Simulation summary

tetragonal BiMnO$_{4}$ [I4$_{1}$md] by r²SCAN+U → electric field gradient (EFG) V$_{zz}$ at manganese nuclei -3.11 ×10²¹ V/m², manganese electric field gradient (EFG) asymmetry parameter 0.92, magnitude of the Mn quadrupole coupling constant 24.8 MHz, highest-frequency Mn NQR line 6.66 MHz, electric field gradient (EFG) V$_{zz}$ at bismuth nuclei -19.6 ×10²¹ V/m², bismuth electric field gradient (EFG) asymmetry parameter 0.04
trigonal Zr$_{4}$In$_{2}$BN [P-3m1] by r²SCAN → atomic volume 19 Å^3/atom
orthorhombic LaPd$_{8}$Bi$_{2}$ [Immm] by r²SCAN → hyperbolic spectral bandwidth Δ(ħω) 0.00 eV, interband ε$_{2}$ averaged over 800–2500 nm 48
cubic Ac$_{2}$TlIn [Fm-3m] by r²SCAN → calculated E$_{g}$^SOC 0.00 eV
monoclinic Ca$_{2}$Ni$_{5}$B$_{4}$ [C2/m] by r²SCAN → atomic volume 12 Å^3/atom
rhombohedral CaAg$_{4}$ZnGa$_{2}$ [R-3m] by r²SCAN → intraband plasma frequency 6.18 eV, root-mean-square Fermi velocity 9.30 ×10⁵ m/s, interconnect figure of merit ρλ 12.3 ×10⁻¹⁶ Ω m², plasma frequency along the direction where it is lowest 4.81 eV, plasma frequency along the direction where it is highest 6.77 eV, resistivity–mean free path product along the best axis 10.5 ×10⁻¹⁶ Ω m²
SrGa2Ge2 [P-3m1] by r²SCAN → interband contribution to ε$_{2}$ at 3 eV 26, interband contribution to ε$_{2}$ at 5 eV 10
trigonal BaCaPd$_{2}$Zn$_{2}$ [P-3m1] by r²SCAN → calculated VBM–CBM gap 0.0 eV
orthorhombic CuGaZrS$_{3}$ [Cmcm] by r²SCAN → Cu–S nearest-neighbor distance 2.27 Å, Zr–S nearest-neighbor distance 2.59 Å, Ga–S nearest-neighbor distance 2.87 Å
Ti5VZn2 [I4/mmm] by r²SCAN → resistivity–mean free path product along the worst axis 24.1 ×10⁻¹⁶ Ω m², charge-current spin polarization P$_{j}$ 29 %
orthorhombic SrRh$_{2}$H$_{7}$ [Cmmm] by r²SCAN → DOS(E$_{F}$) 0.075 per eV per atom
orthorhombic Mg$_{2}$Ni$_{2}$Ge [Immm] by r²SCAN → K$_{0}$ 98 GPa
triclinic C$_{16}$H$_{22}$Ce$_{2}$O$_{14}$P$_{4}$ [P-1] by r²SCAN+rVV10 → electron density-of-states effective mass 16 m₀, 300 K effective density of conduction-band states N$_{C}$ 1.6e+21 cm^-3, CB1–CB2 separation within the CBM spin channel 0.04 eV, ΔE from CBM to opposite-spin CBM 0.40 eV, density of states effective mass of holes 23 m₀, valence-band effective DOS at 300 K 2.7e+21 cm^-3
cubic FeRh$_{12}$B$_{6}$ [Im-3] by r²SCAN → net spin moment 0.4 Bohr magnetons per atom
hexagonal Ba$_{4}$SrRu$_{3}$O$_{12}$ [P6$_{3}$mc] by r²SCAN → energy above the hull (EAH) 5 meV per atom, cohesive energy 5.39 eV per atom, mass density 6.37 g/cc
tetragonal La$_{2}$NHTe [I-4m2] by r²SCAN → E$_{form}$ -1.6 eV per atom